Simulation summary

Crystal	Space group	Case	Functional	Result
LaMg9Pt2	I41/amd, No. 141	-	DFT (r2SCAN)	PDOS(E_F) of lanthanum 5d orbitals per eV per atom of La 1.56; PDOS(E_F) of lanthanum 4f orbitals per eV per atom of La 0.15; PDOS(E_F) of platinum 5d orbitals per eV per atom of Pt 0.23
La2P7Ru12	P-6, No. 174	99Ru Mössbauer spectrum	DFT (r2SCAN)	site-averaged isomer shift δ_IS (rel. to Ru metal) -0.44 mm/s